Simulation summary

Crystal  Space group  Case  Theory  Result
Ti6PdSb2  P31m  neutral vacancy on the titanium sublattice (VTi) (13-fold site), 27-atom cell  DFT-PBEsol  density of states within about 0.4 eV of the Fermi level 1.043 states/eV per atom
Ni2AuSn4(10-11) surface  R-3m  3.6 Å film  DFT (r2SCAN)  mean distance to the nearest neighbour 2.554 Å; distance between the film's outermost nuclei 1.888 Å; shortest distance between two atoms 2.531 Å